Calculated properties

According to PBE, MgZn2HgSe4 (Pmm2) (remark: doubtful) has a hole mass (harmonic mean over directions) of 0.594 m_e. According to PBE, SiGe(010) (Cm) (d_slab = 4.0 Å, hydrogen termination) has a distance between the film's outermost nuclei other than H of 1.954 Å and a shortest distance between two atoms other than H of 2.352 Å. According to PBE, GaHg (P2_13) has a volume of 23 Å³/atom. According to rev-vdW-DF2, hcp lanthanum(0001) (P6_3/mmc) (film 8.9 angstroms in thickness) (remark: doubtful: it includes the strain energy of another functional's geometry) has a surface energy of 0.9 J/m2. At the PBEsol level, Hg3Sn (C2/m) shows a density of 12.36 g/cm³, a mean distance to the nearest neighbour of 3.036 Å, a lattice constant a of 5.688 Å, a lattice constant b of 3.459 Å, a lattice constant c of 9.974 Å and a β of the conventional cell of 99.29 °. According to PBE, a neutral Ga-on-Pt antisite in Li4PtPdGa2 (R3m) (32-atom cell) has a mean outward shift of the defect site's first shell of neighbours of 0.031 Å and a largest shift of a host atom of 0.075 Å. At the PBE level, a substitutional zinc impurity at the aluminum site (9-fold site) in Mn3Ir2Al3 (P-6m2) (16.7% Zn doping) (remark: doubtful: the average over energy may be far from the value at the Fermi level itself, and can even change the other way) shows a spin polarisation near the Fermi level of -13.47 %. According to PBE, a neutral tin-site vacancy in SnGe3 (P-4m2) (periodic cell with 32 atoms) has a mean outward shift of the defect site's first shell of neighbours of -0.444 Å and a largest shift of a host atom of 0.533 Å.